RbZnAuS2 [No. 67]
functional: r²SCAN+rVV10
effective mass of electrons along the crystallographic a axis: 0.49 m0
conduction-band effective mass along c: 0.51 m0
me* along b: 0.52 m0

GdY(PO4)2 [I-4m2]
functional: r2SCAN meta-GGA
energy separation to the next conduction band of the same spin: 0.00 eV
energy of the opposite-spin conduction band minimum above the CBM: 1.24 eV
hole effective mass mh*: 3.3 m0
mh* (DOS): 4.1 m0
effective density of states in the valence band at 300 K: 2.1e+20 per cm³
separation of the two highest valence bands in the VBM spin channel: 0.01 eV